First-principles data

compound	space group	functional	average net Bader charge per Cs atom [e]	average net Bader charge per Sr atom [e]	average net Bader charge per U atom [e]	average net Bader charge per Cl atom [e]
trigonal CsSrUCl6	P-31c, trigonal	r2SCAN+U	0.91	1.63	2.14	-0.78